DFT results

Task: estimate the LAK on r²SCAN geometries result for an O atom (bonded to 1 In, 2 Ga and 1 Zn; to 1 In, 1 Ga and 2 Zn without the defect; 2.05 Å from the defect) at an O vacancy (charge +2; the missing O was bonded to 2 In, 1 Ga and 1 Zn; nearest metals Ga at 2.1 Å, Zn at 2.4 Å, In at 2.4 Å, In at 2.7 Å and Ga at 3.0 Å) in a-InGaZnO (In:Ga:Zn = 2:1:2) (remark: such values missed their lab check; a learned potential made the glass; includes a lasting rearrangement of the glass; the sign means little, as η is near 1).
Answer: quadrupole coupling C_Q of ¹⁷O -2.46 MHz

Task: estimate the hybrid DFT (HSE06) result for the N–vacancy complex (N(O)–V(Al)) in θ-Al2O3 [C2/m, #12] (charge +3, spin 1/2, on the Al site with 4 O at a mean 1.77 Å and the O site with 3 Al at a mean 1.83 Å, about Cs symmetry, nucleus: O with 1 N at 1.32 Å and 1 Al at 1.89 Å, 1.32 Å from the atom with the most spin, mean of 2 alike).
Answer: isotropic ¹⁷O hyperfine coupling a -24.9 MHz, axial ¹⁷O hyperfine coupling b (A∥ = a + 2b) -32.0 MHz, quadrupole coupling eQVzz/h of ¹⁷O -14.8 MHz, field-gradient asymmetry η 0.32, net spin on the atom (in its Voronoi cell) 0.161 electrons and net s spin on the atom (in its PAW sphere) 0.004 electrons

Q: What does r²SCAN molecular dynamics give for one impact of a neutral 50 eV Ne atom on clean Si(100) surface with the p(2×2) buckled-dimer reconstruction (incident along the normal, aimed at a point 0.1 Å from the highest Si atom, on a line that passes 0.10 Å from Si at the top and 1.82 Å from Si 1.4 Å below the top, slab at 0 K, depths below the host's highest atom, negative above it) (remark: the pseudopotentials make the closest collision's repulsion too low; one trajectory, not a mean)?
A: The gain in potential energy (at 31.1 fs) is 10.38 eV, the gain in potential energy (at 45.6 fs) is 19.20 eV, the gain in potential energy (at 86.4 fs) is 25.17 eV and the gain in potential energy (at 506.5 fs) is 13.09 eV.

Task: estimate the ωB97M-V/SMD//B3LYP-D4 result for the second intermediate in the aqueous cleavage of the Ge-Ge bond of GeH2(OH)-GeH3 (a cluster model of germanium) by NH2O⁻ (3 further explicit waters, etchant at 1 mol/L, associative path; at this point: with the bond broken and a new group on the center).
Answer: intrinsic atomic orbital charge on the central Ge 1.17 e and intrinsic atomic orbital charge on the leaving Ge -0.40 e

Q: What does rev-vdW-DF2 give for SiH2Cl2* → SiHCl2* + H* on Cl-precovered Ni/Si-terminated NiSi(111) (6.9 Cl/nm²) (1.16 nm² cell) (remark: not checked against measurements; the layer rearranges into a higher form than its reference, and a lower one may exist)?
A: The reaction energy (each species adsorbed separately) is 0.20 eV.

Task: estimate the optB88-vdW//rev-vdW-DF2 result for CH3CCH2* → CH3C* + CH2* on the Al/Cu-terminated θ-CuAl2(101) surface (remark: not checked against measurements).
Answer: reaction energy (each species adsorbed separately) 0.96 eV

Q: What does r²SCAN+rVV10 give for atomic Co on a single ZrS2 sheet (1T polytype, isolated adatom) (remark: this method missed its lab check on metal adatoms)?
A: The adsorption energy from the free atom (negative if bound) is -3.876 eV.

Q: What does harmonic transition-state theory on optB88-vdW//rev-vdW-DF2 give for the cleavage of CH2C(CH2)N* into CH2C(CH)N* and H* on Al/Cu-terminated η2-CuAl(001) (setting with b shortest and a longest) (remark: the same calculation in rev-vdW-DF2 missed its lab check on barriers)?
A: The log10 of the forward rate constant in s⁻¹ (200 °C) is -6.9, the log10 of the forward rate constant in s⁻¹ (300 °C) is -3.4 and the log10 of the forward rate constant in s⁻¹ (400 °C) is -0.9.

Task: estimate the DFT (r2SCAN) result for a Ga atom (bonded to 4 O; to 5 O without the defect; 3.54 Å from the defect) at interstitial H (charge +1; as a hydroxyl; nearest metals Ga at 2.4 Å, In at 2.6 Å, In at 2.7 Å, In at 2.8 Å and In at 3.1 Å) in a-InGaO (In:Ga = 3:1) (remark: not checked against measurements; a learned potential made the glass; without the cell's charged background, about 0.2 eV higher per unit of positive charge; with the core hole its sign may differ).
Answer: initial-state Ga 1s binding-energy shift (relative to its element's mean in the defect-free film) 0.32 eV and initial-state Ga 1s binding-energy shift (relative to the same atom without the defect) 0.17 eV

Q: What does HSE06 on r²SCAN+rVV10 geometries give for layered hexagonal (held flat) AlN with Mg on 16.7% of the cation sites and Ti on 16.7% of the cation sites (clamped to the wurtzite phase's (0001) plane at 0% biaxial strain, one quasi-random Al32Mg8Ti8N48 cell) (remark: this method missed its lab check)?
A: The calculated band gap (counting any defect levels) is 1.45 eV.

Q: What does DFT (r2SCAN) give for a Ga atom (bonded to 4 O and 1 H; to 4 O without the defect; 1.77 Å from the defect) at an O vacancy with two H 4.2 and 7.2 Å away (charge +2; as one H on metal and a hydroxyl; the missing O was bonded to 3 Ga; the metals nearest to the vacant site are Ga at 1.9 Å, Ga at 2.2 Å, Ga at 2.3 Å, Ga at 3.0 Å and Ga at 3.0 Å) in a-InGaO (In:Ga = 1:5) (remark: not checked against measurements; a learned potential made the glass; without the cell's charged background, about 0.2 eV higher per unit of positive charge; with the core hole its sign may differ)?
A: The initial-state Ga 1s binding-energy shift (relative to its element's mean in the defect-free film) is 0.64 eV and the initial-state Ga 1s binding-energy shift (relative to the same atom without the defect) is 0.14 eV.

Q: What does DFT (r2SCAN) give for a Zr atom occupying an Al lattice site in Al1 Sc1 [Pm-3m, #221]?
A: The Bader charge of Zr is 0.05 e, the magnetic moment of Zr is 0.75 μB, the relaxation volume is 14.3 Å³, the shortest Zr-Sc distance is 2.98 Å and the shortest Zr-Al distance is 3.23 Å.

Task: estimate the LAK on r²SCAN geometries result for an O atom (bonded to 4 In at 2.12 to 2.33 Å) in a-InGaO (In:Ga = 2:1) (defect-free, quenched sample 8) (remark: such values missed their lab check; a learned potential made the glass).
Answer: quadrupole coupling C_Q of ¹⁷O 1.70 MHz

Q: What does DFT (r2SCAN) give for an O atom (bonded to 2 In and 2 Zn; 3.15 Å from the defect) at interstitial H (charge -1; as a hydroxyl; nearest metals Zn at 2.3 Å, In at 2.4 Å, Zn at 2.5 Å, Zn at 2.6 Å and In at 3.1 Å) in a-InZnO (In:Zn = 1:2) (remark: not checked against measurements; a learned potential made the glass; it may ionize in a larger cell; metals trap two of the electrons, and in HSE06 such forms are almost never as stable as charge +1; includes a lasting rearrangement of the glass; without the cell's charged background, about 0.2 eV higher per unit of positive charge; with the core hole its sign may differ)?
A: The initial-state O 1s binding-energy shift (relative to its element's mean in the defect-free film) is 0.31 eV and the initial-state O 1s binding-energy shift (relative to the same atom without the defect) is 0.14 eV.

Q: What does DFT (r2SCAN) give for a Zn atom (bonded to 4 O; 2.35 Å from the defect) at an O vacancy holding one H (charge -1; as H on metal; the missing O was bonded to 1 In and 3 Zn; nearest metals Zn at 1.9 Å, Zn at 2.0 Å, Zn at 2.1 Å, In at 2.6 Å and Zn at 3.1 Å) in amorphous In-Zn oxide (In:Zn = 1:5) (remark: not checked against measurements; a learned potential made the glass; metals trap two of the electrons, and in HSE06 such forms are almost never as stable as charge +1; without the cell's charged background, about 0.2 eV higher per unit of positive charge; with the core hole its sign may differ)?
A: The initial-state Zn 1s binding-energy shift (relative to its element's mean in the defect-free film) is 0.04 eV and the initial-state Zn 1s binding-energy shift (relative to the same atom without the defect) is 0.00 eV.

Q: What does r²SCAN+rVV10 give for the reaction Si-C + HBr → Si-Br + H-C of one molecule with one Si-C bond in bridged organosilica glass (SiCOH) with 25% CH2 and 75% O bridges (simulated as Si32C16O48H32) (lowest found in a search over such bonds) (remark: this method missed its lab check on reaction energies; the glass is a bond-switching model)?
A: The reaction energy (from the free gas and the empty glass, negative if favourable) is -1.13 eV.